PBE predicts that MnSbO3 (C2/c) (spins ferromagnetic) has a volume of 13 A^3/atom.
PBEsol predicts that Ba2 Hg1 In2 O6 (R-3m) has a mass per unit volume of 6.380 g/cm³, an average nearest-neighbor distance of 2.122 Å, a lattice parameter along the a axis of 6.280 Å, a lattice parameter c of 18.31 Å and a ⟨dNN⟩ (In site, 3-fold coordination) of 1.976 Å.